Computed values

Fm-3m Ac(111) on Fm-3m AcH2(111)
functional: r2SCAN+rVV10
ideal work of separation: 1.37 J m⁻²
minimum distance across the interface d_min: 2.54 angstrom
contact potential Vc: 0.770 eV